Simulation summary

According to LAK on r2SCAN geometries, an O atom (bonded to 1 In, 1 Ga and 1 Zn; 3.91 Å from the defect) at interstitial H (charge +1; as a hydroxyl; nearest metals In at 2.6 Å, Zn at 2.7 Å, Zn at 2.7 Å, Zn at 2.7 Å and Ga at 3.3 Å) in InGaZnO4 (amorphous, low density, 5.24 g/cm³) (remark: such values missed their lab check; a learned potential made the glass) has a ¹⁷O quadrupolar coupling constant C_Q of 3.35 MHz.